| Formula | Symmetry | Case | Theory | Result |
|---|---|---|---|---|
| tetragonal InYN2 | I41/amd | same cell size and shape as ScInN2 | DFT-r2SCAN | calculated smallest direct gap 2.470 eV |
| tetragonal GaNaFr2Cl5F | I4mm | - | DFT-PBEsol | volume 26.1 Å³/atom |